Calculated properties

K5BiCl8 (#82)
functional: r2SCAN+rVV10
EFG V_zz (Bi): 12.2 ×10²¹ V/m²
electric field gradient asymmetry η at the bismuth nucleus: 0.00
size of the Bi NMR quadrupolar coupling C_Q: 125 MHz
position of the highest-frequency peak in the bismuth NQR spectrum: 20.8 MHz

Cs2CdHfTe4 (#70)
functional: r2SCAN+rVV10
EFG V_zz (Cs): 2.82 ×10²¹ V/m²
electric field gradient asymmetry η at the cesium nucleus: 0.24
size of the Cs NMR quadrupolar coupling C_Q: 0.234 MHz
position of the highest-frequency peak in the cesium NQR spectrum: 0.050 MHz
EFG V_zz (Cd): -5.20 ×10²¹ V/m²
electric field gradient asymmetry η at the cadmium nucleus: 0.03

MgNbMn4 (#216)
functional: r²SCAN
EFG V_zz (Mg): -0.11 ×10²¹ V/m²
electric field gradient asymmetry η at the magnesium nucleus: 0.00
size of the Mg NMR quadrupolar coupling C_Q: 0.546 MHz
position of the highest-frequency peak in the magnesium NQR spectrum: 0.164 MHz
EFG V_zz (Nb): -3.86 ×10²¹ V/m²
electric field gradient asymmetry η at the niobium nucleus: 0.00

BaMg2Ag2Ga2 (#166)
functional: r²SCAN
EFG V_zz (Ba): -2.23 ×10²¹ V/m²
electric field gradient asymmetry η at the barium nucleus: 0.00
size of the Ba NMR quadrupolar coupling C_Q: 12.7 MHz
position of the highest-frequency peak in the barium NQR spectrum: 6.36 MHz
EFG V_zz (Mg): 0.43 ×10²¹ V/m²
electric field gradient asymmetry η at the magnesium nucleus: 0.00

C18H30Br2N6O8 (#2)
functional: r2SCAN+rVV10
EFG V_zz (Br): -4.31 ×10²¹ V/m²
electric field gradient asymmetry η at the bromine nucleus: 0.59
size of the Br NMR quadrupolar coupling C_Q: 32.2 MHz
position of the highest-frequency peak in the bromine NQR spectrum: 17.0 MHz

YAg3 (#223)
functional: r²SCAN
EFG V_zz (Y): 0.00 ×10²¹ V/m²
EFG V_zz (Ag): -6.65 ×10²¹ V/m²
electric field gradient asymmetry η at the silver nucleus: 0.00

Nb3SIBr6 (#156)
functional: r2SCAN+rVV10
EFG V_zz (Nb): -11.6 ×10²¹ V/m²
electric field gradient asymmetry η at the niobium nucleus: 0.02
size of the Nb NMR quadrupolar coupling C_Q: 89.8 MHz
position of the highest-frequency peak in the niobium NQR spectrum: 15.0 MHz
EFG V_zz (S): -2.22 ×10²¹ V/m²
electric field gradient asymmetry η at the sulfur nucleus: 0.00

La4CSe2S (#10)
functional: r2SCAN+rVV10
EFG V_zz (C): 0.15 ×10²¹ V/m²
electric field gradient asymmetry η at the carbon nucleus: 0.82
EFG V_zz (S): -0.39 ×10²¹ V/m²
electric field gradient asymmetry η at the sulfur nucleus: 0.24
size of the S NMR quadrupolar coupling C_Q: 0.657 MHz
position of the highest-frequency peak in the sulfur NQR spectrum: 0.332 MHz

Tl5YBr8 (#1)
functional: r2SCAN+rVV10
EFG V_zz (Y): -2.59 ×10²¹ V/m²
electric field gradient asymmetry η at the yttrium nucleus: 0.79

NiIrPt2 (#160)
functional: r²SCAN
EFG V_zz (Ni): -0.57 ×10²¹ V/m²
electric field gradient asymmetry η at the nickel nucleus: 0.00
size of the Ni NMR quadrupolar coupling C_Q: 2.23 MHz
position of the highest-frequency peak in the nickel NQR spectrum: 1.12 MHz

gamma-LiIO3
functional: r²SCAN
EFG V_zz (Li): 0.069 ×10²¹ V/m²
electric field gradient asymmetry η at the lithium nucleus: 0.65
size of the Li NMR quadrupolar coupling C_Q: 0.067 MHz
position of the highest-frequency peak in the lithium NQR spectrum: 0.036 MHz
EFG V_zz (I): -53.3 ×10²¹ V/m²
electric field gradient asymmetry η at the iodine nucleus: 0.06

CsCdAsBr6 (#149)
functional: r2SCAN+rVV10
EFG V_zz (Cs): -6.09 ×10²¹ V/m²
electric field gradient asymmetry η at the cesium nucleus: 0.00
size of the Cs NMR quadrupolar coupling C_Q: 0.505 MHz
position of the highest-frequency peak in the cesium NQR spectrum: 0.108 MHz
EFG V_zz (Cd): 0.56 ×10²¹ V/m²
electric field gradient asymmetry η at the cadmium nucleus: 0.00